Calculated properties

The reaction Sb (adatom) + P (top layer) → Sb (top layer) + P (adatom) (incorporation of an adatom) on clean (110) surface of InP (lateral cell size 1.47 nm²) was studied in r²SCAN+rVV10 (remark: its k-points omit Γ, so the gap may be too wide), where its highest occupied level of the slab (with Sb as an adatom, relative to vacuum) equals -5.31 eV and its lowest unoccupied level of the slab (with Sb as an adatom, relative to vacuum) equals -4.41 eV.
layered h-GaN (constrained to planar sheets) (epitaxially strained to the (0001) plane of the wurtzite phase at -3% biaxial strain) was studied in r2SCAN (remark: not checked against measurements), where its relative energy (wurtzite film = 0) equals 693.8 meV per formula unit.
The reaction O-H* + AlMe2(OiPr) → O-AlMe2* + iPrOH (AlMe2(OiPr) = isopropoxodimethylaluminium) at a full inhibitor layer of (dimethylamino)trimethylsilane (bound by SiMe3(NMe2) + H* → SiC3H9* + C2H7N; 2.7 per nm²), less one molecule per cell, on non-crystalline Al2O3 with 7.2 surface OH groups per square nanometer (at a gas pressure of 10 Pa, in a 1.11 nm² simulation cell) was studied in transition-state theory on optB88-vdW//r²SCAN+rVV10 (remark: not checked against measurements; one patch of a glass that a learned potential made; the slab has a lower form; with estimated vibrations), where its Arrhenius activation energy for desorption of the gaseous product at 250 °C equals 0.80 eV, its log10 k_des (k_des in s⁻¹) for the gaseous product at 250 °C equals 10.4 and its log10 of the reaction probability per surface collision at 250 °C equals 0.0.
Within rev-vdW-DF2, CH3CH2OH(ads) on W(110) is found to have a ΔZPE_ads of 0.03 eV, a net atoms-in-molecules (AIM) charge of the adsorbate of -0.01 e, a Δφ on adsorption at 1.14 nm² per adsorbate of -0.94 eV and a highest adsorbate normal-mode frequency (harmonic approximation) of 3547 cm^-1.
Within rev-vdW-DF2//r²SCAN+rVV10, the reaction O-Zr(C5H5)(NMe2)2* + O3 → O-Zr(C5H5)(NMe2)(NMeCH2-OOOH)* (oxidant's insertion; following O-H* + ZrCp(NMe2)3 → O-Zr(C5H5)(NMe2)2* + HNMe2; the grafted Zr is bonded to one O of the surface) on α-cristobalite SiO2(101) with 4.9 single silanols per nm² (1.63 nm² cell) (remark: not checked against measurements; a lower path may exist; an electron probably moves on adsorption; one determinant describes ozone poorly; the surface has already gained unpaired spins) is found to have a forward reaction barrier from the adsorbed state of 0.40 eV.
Within LAK on r²SCAN geometries, an O atom (bonded to 1 Ga and 2 Zn at 1.86 to 1.95 Å) in low-density amorphous structure of InGaZnO4 at 5.53 grams per cubic centimetre (defect-free quenched configuration #5) (remark: such values missed their lab check; a learned potential made the glass) is found to have a C_Q (e²qQ/h) of ¹⁷O of 3.26 MHz.
antiperovskite La3PbC (relaxed using the r2SCAN functional) was studied in PBEsol, where its ρ₀ × λ, isotropic constant electron mean free path equals 25.7 ×10⁻¹⁶ Ω m².
Within transition-state theory on optB88-vdW//r²SCAN+rVV10, tetrakis(ethylmethylamido)hafnium adsorbed on a full inhibitor layer of butylphosphonic acid (bound by BuPO3H2 → PC4H10O3* + ½ H2; 5.4 per nm²) on bare Cu(111) slab (at a gas pressure of 10 Pa, in a 1.48 nm² simulation cell) (remark: not checked against measurements; with estimated vibrations) is found to have a log10 of the equilibrium fractional coverage by the intact molecule at 250 °C, ignoring reactions of -9.5.
Within r²SCAN+rVV10, amorphous HfO2 at zero adsorbate coverage (A = 1.20 nm² per surface cell) (remark: one patch of a glass that a learned potential made) is found to have an E_HOMO of the slab (vs. vacuum level) of -7.07 eV and an E_CBM − E_vac of the slab of -2.80 eV.
Within harmonic transition-state theory on RPBE//rev-vdW-DF2, the reaction Ta(NH2)I* → Ta(NH2)* + I* on N-terminated ε-TaN(10-11) is found to have a log10(kf/s⁻¹) at 200 °C of 8.5, a log10(kf/s⁻¹) at 300 °C of 9.3, a log10(kf/s⁻¹) at 400 °C of 9.8 and a log10 of the reverse rate coefficient in s⁻¹ per surface site at 300 °C, for unit coverages of the reacting species of 11.6.
Within scalar-relativistic CCSD(T), an isolated neutral He–Ir atom pair (lowest electronic state found, relative to the separated-atom limit) (remark: not checked against measurements; lacks spin-orbit coupling, which matters here) is found to have an E_int at R = 1.2 Å of 5.497 eV, an E_int at R = 1.3 Å of 3.232 eV, an E_int at R = 1.4 Å of 2.050 eV, an E_int at R = 1.6 Å of 1.244 eV, an E_int at R = 1.8 Å of 0.910 eV and an E_int at R = 2 Å of 0.644 eV.
Within HSE06, a-Al2O3/a-In3GaZn2O8 interface with a nearby oxygen vacancy (at a depth of 3.9 Å in amorphous In3GaZn2O8 from interface 1, with 1 Ga, 2 In and 1 Zn nearest neighbors) (remark: one site in one model; one charge is only metastable; the defect moves or rebonds away from this site; not converged with the cell's size; a charge may be bound only by the small cell; a lower structure may be missing; this method missed its lab check; includes rebonding) is found to have a vertical CTL (+1 → +2) referenced to the VBM of a-In3GaZn2O8 of 1.14 eV and a 1D configuration coordinate offset ΔQ, charge states +2/+1 of 35.3 amu^½ Å.
tetragonal (P42/nmc) Hf0.5Zr0.5O2 with La on 6.25% of the cation sites, compensating vacancies on 1.56% of the O sites and uncompensated vacancies on 1.56% of the O sites (stress-free, one quasi-random Hf15Zr15La2O62 cell) was studied in HSE06 (remark: the same calculation in r2SCAN+rVV10 missed its lab check; the tetragonal cell is distorted, and is tetragonal only on average; the cell is held, and may deform if free; linear only in small fields; functionals disagree widely), where its direction-averaged clamped-strain static permittivity equals 43.9, its lowest principal low-frequency permittivity at constant strain, electronic plus ionic equals 22.0, its intermediate principal clamped static permittivity ε^S equals 44.6 and its largest principal static relative permittivity ε^S equals 65.2.
Within r²SCAN-D4//ωB97X-D3(BJ), the ionizing electron–HC3N collision in the gas phase that yields the NCC cation, a neutral CH fragment and 2 free electrons (parent molecule: cyanoacetylene) is found to have a thermochemical threshold at 0 K of 20.43 eV.
Within HSE06, a regular Si-Si bond with added 2 F near the interface of SiO2 on Si(001) (model 3) (z = 1.6 Å into Si, with z = 0 at interface 1) (remark: one site in one model; shallow levels aren't counted) is found to have a defect charge stable across the Si bandgap of 0.00 e.
Randomly placed interstitial O atoms in NiSi (space group Pnma) (12.0 per 100 lattice sites) was studied in PBEsol (remark: a cell changed shape, which a film might not allow; not fully relaxed), where its typical spacing from one oxygen atom to the closest other oxygen atom equals 3.03 Å, its typical nearest-neighbor distance from O to Ni equals 2.02 Å, its typical nearest-neighbor distance from O to Si equals 1.70 Å, its typical spacing from one nickel atom to the closest other nickel atom equals 2.52 Å, its typical nearest-neighbor distance from Ni to Si equals 2.24 Å and its typical spacing from one silicon atom to the closest other silicon atom equals 2.67 Å.
Within r²SCAN+rVV10, the reaction GeH4(g) → GeH3* + H* (dissociative adsorption) at the two atoms of one dimer (bare Si and bare Si) on clean Si(001)-(2×1) with one subsurface C atom just below the reaction site (lateral cell area of 2.36 nm²) is found to have a Ge-Si internuclear distance across the new bond in the optimized product structure of 2.38 Å and a H-Si internuclear distance across the new bond in the optimized product structure of 1.49 Å.
Within r2SCAN, an O atom (bonded to 2 Ga and 2 Zn; 2.81 Å from the defect) at an O vacancy (charge +2; the missing O was bonded to 1 In and 2 Ga; nearest metals Ga at 2.6 Å, In at 2.7 Å, Ga at 2.8 Å, Zn at 3.3 Å and Ga at 3.3 Å) in a-InGaZnO (In:Ga:Zn = 2:1:2) (remark: not checked against measurements; a learned potential made the glass; without the cell's charged background, about 0.2 eV higher per unit of positive charge; with the core hole its sign may differ) is found to have an O 1s binding energy shift without final-state effects, relative to the O average in the defect-free film of 0.27 eV and an O 1s BE shift (initial state only, same atom, defective minus pristine) of 0.11 eV.
The reaction Ru(cymene)(chd) → Ru(cymene)* + chd* (Ru(cymene)(chd) = (1,3-cyclohexadiene)(p-cymene)ruthenium) at a full inhibitor layer of butanethiol (bound by BuSH → C4H9S* + ½ H2; 5.7 per nm²), less one molecule per cell, on bare Ru(0001) slab (at a gas pressure of 10 Pa, in a 1.57 nm² simulation cell) was studied in transition-state theory on optB88-vdW//r²SCAN+rVV10 (remark: not checked against measurements; from a constrained structure, not a true saddle; the final products' energy is unknown; with estimated vibrations), where its log10(net TOF / s⁻¹) at 150 °C, without competing reactions equals -63.3, its log10(net TOF / s⁻¹) at 250 °C, without competing reactions equals -51.7 and its log10(net TOF / s⁻¹) at 350 °C, without competing reactions equals -43.9.
Y_Zr–V_O complex at the 180° (100) domain wall in orthorhombic Pca2_1 ZrO2 (with the tetragonal pattern reversed and the polar layers in register, charge +1, defect at (0, 0, 0) and (0.25, -0.25, -0.25) of the non-polar parent's cell, 3-fold O site, one defect per 51 Å² of wall) was studied in HSE06 on r²SCAN+rVV10 geometries (remark: not checked against measurements; uncorrected for its images' field, which can attract the wall), where its magnitude of ΔE between the domains on either side of the wall equals 0.082 eV.
cubic Ni3Si (space group Pm-3m, no. 221) (stoichiometric composition) was studied in RPBE + transition-state theory with r²SCAN vibrations (remark: the same calculation in r2SCAN missed its lab check on diffusion in compounds; uses lower magnetic states in which it wasn't relaxed), where its diffusion activation energy Q at 300 °C for net transport of entire formula units (not tracer diffusion) equals 3.19 eV, its base-10 logarithm of the diffusion coefficient for net transport of the compound as whole formula units, non-tracer, in cm²/s, at 100 °C equals -42.1, its base-10 logarithm of the diffusion coefficient for net transport of the compound as whole formula units, non-tracer, in cm²/s, at 300 °C equals -27.0 and its base-10 logarithm of the diffusion coefficient for net transport of the compound as whole formula units, non-tracer, in cm²/s, at 400 °C equals -22.8.
gaseous GeCl2(NCMe)⁻ (doublet, in loosely held pieces, anion of: (acetonitrile)dichlorogermanium) was studied in ωB97X-D3(BJ), where its q_Hirshfeld(Ge) equals -0.15 e, its Hirshfeld charge on each Cl atom equals -0.36 e, its spin population (Hirshfeld) of the germanium atom equals 0.83 and its Hirshfeld atomic spin population of each Cl equals 0.07.
Within HSE06, a substitutional tungsten impurity at the gallium site in beta-Ga2O3 (charge +2, spin 1/2, on the Ga site with 6 O at a mean 2.00 Å, about Cs symmetry, nucleus: Ga with 6 O at 1.90 to 2.12 Å, 3.14 Å from the atom with the most spin, mean of 2 alike) (remark: the isotropic part lacks core polarization) is found to have a ⁶⁹Ga isotropic hyperfine coupling of 192 MHz and a b(⁶⁹Ga) (axial hf term, A∥ = a + 2b) of 3.84 MHz.
Within PBE0-D3(BJ)//ωB97X-D3(BJ), gaseous TiCl2(NH2)⁻ (triplet, anion of: amidodichlorotitanium) (remark: the singlet is spin-contaminated, so the true gap may differ much) is found to have a singlet–triplet splitting ΔEST (singlet minus triplet, no ZPE) of 0.23 eV.
Within r²SCAN on HSE06 geometries, a substitutional copper impurity at the silicon site in zinc blende Si0.5Ge0.5 (an ordered alloy, charge -2, spin 1/2, about Cs symmetry, nucleus: Si with 4 Ge at 2.41 Å, 2.41 Å from the atom with the most spin, mean of 2 alike) is found to have an atomic spin population (Voronoi partitioning) of 0.030 electrons.
a regular Si-O bond near the interface of SiO2 on Si0.75Ge0.25(001) strained to Si (0.6 Å into the Si0.75Ge0.25 from interface 1, total charge 0, reaction: Si-O + H2 → Si-H + H-O) was studied in HSE06 (remark: one path at one site in one model; not checked against measurements), where its transition-state energy, ETS, with the bare neutral site and H2 in the gas phase as the energy zero equals 2.57 eV and its FS energy referenced to the separated reactants, neutral site and gas-phase H2 equals 1.90 eV.
Within HSE06, a Zr atom (bonded to 7 O at 2.03 to 2.23 Å; 6.2 Å into the amorphous ZrO2 from the interface) in a stack of all-amorphous ZrO2-on-SiO2 stack (remark: one small model of the interface) is found to have an IAO-derived net atomic charge q(Zr) in the ground state of 1.62 e.
Within ωB97M-V//ωB97X-D3(BJ), the WF2Cl⁺ + Cl dissociation pathway of isolated WF2Cl2⁺ (remark: not checked against measurements; a ground state's spin is unsure) is found to have a dissociation energy D_0 of 3.84 eV.
Within r²SCAN+rVV10, wurtzite AlN with 8.33% Lu on the cation sublattice ((0001) film, -2% epitaxial strain, one Al44Lu4N48 SQS supercell, single-domain state) (remark: not checked against measurements) is found to have a stress-form piezoelectric constant (e33) of 1.28 C/m², a stress-form piezoelectric constant (e31) of -0.73 C/m², a stress-form piezoelectric constant (e15) of -0.46 C/m² and a piezoelectric modulus e31,f of a laterally clamped film of -1.14 C/m².
A substitutional palladium impurity at the indium site in bixbyite In2O3 (minimum-energy configuration at every charge state) was studied in HSE06 (remark: the supercell may bias an open shell's anisotropy; not checked against measurements), where its P_min (q = 0), lowest principal value of the elastic dipole tensor Pij (P > 0 for expansion) equals -6.8 eV, its median of the three elastic dipole tensor eigenvalues for the defect with charge 0 (positive when the crystal tends to expand) equals -3.9 eV and its largest principal value of the elastic dipole tensor in charge state 0 (positive for lattice expansion) equals -1.2 eV.
Within CCSD(T)//ωB97X-D3(BJ), the gas-phase dissociative ionization e⁻ + i-C4H10 → iBu⁺ (rearranged) + H + 2 e⁻ (parent molecule: isobutane) is found to have a thermochemical threshold at 0 K of 10.90 eV.
Within B2GP-PLYP-D3(BJ)//ωB97X-D3(BJ), the gas-phase dissociation FeI(CO) → Fe(CO) + I (remark: not checked against measurements; a ground state's spin is unsure) is found to have a BDE at 0 K of 3.77 eV.